Simulation summary

Within r2SCAN+rVV10, a single Co adatom on one layer of pseudomorphic Cu on Ir(111) (remark: the added element's arrangement is assumed) is found to have an energy change on exchange with a surface atom of -0.504 eV.
Within r2SCAN on r2SCAN+rVV10 geometries, a C atom (in C11H19O2; bonded to H and 2 C) of reacted 2,2,6,6-tetramethyl-3,5-heptanedione (enol) (split into C11H19O2 (on Zr) and H (on O)) on (-111)-oriented monoclinic ZrO2 after surface hydroxylation (4.5 × 10¹⁴ OH/cm² in bridging sites) (coverage 0.56 × 10¹⁴ cm⁻²) (remark: other products may be lower) is found to have a Bader charge on C in the ground state of -0.05 e, a Bader charge of C with the core hole (hole charge included) of -1.26 e and an adsorbate's uptake of Bader electrons in response to core ionisation (overstates the charge transfer) of 0.15.
Ti diffusion along the Σ11 (332)[1-10] symmetric tilt grain boundary in bcc Mo was studied in GGA-PBEsol (remark: the same calculation in r2SCAN missed its lab check), where its relative stability of substitutional Ti (energy above the lowest-energy Ti state there) equals 0.00 eV, its relative energy of the substitutional Ti–vacancy pair on Mo sites, referenced to the most stable Ti state there equals 1.74 eV and its energy of the Ti interstitial/interstitialcy relative to the lowest-energy Ti configuration there equals 2.20 eV.
A surface Cu atom (bonded to 7 Cu, and to C and Co of the adsorbate; 0.1 Å above the adsorbate-free surface's top heavy atom; one of 3 alike) beside the adsorbed product of the step CoCp(CO)2 → Co(C5H5)(CO)* + CO* on clean Cu(110) surface (coverage 0.93 × 10¹⁴ cm⁻²) was studied in RPBE ΔSCF on r2SCAN+rVV10 geometries (remark: its lab check passed, but had no case like this; the product may have lower forms), where its Cu 2p3/2 core-level binding energy (CLBE, Fermi-level reference, aligned to one measured peak) equals 932.66 eV and its ΔBE(Cu 2p3/2) vs. the substrate peak equals -0.15 eV.